DFT results

Within r²SCAN, Ca2O2F2 (Cmce) is found to have a density of 3.34 g/cm³, a decomposition energy (negative if stable) of 132 meV per atom and a cohesion energy of 5.01 eV atom⁻¹.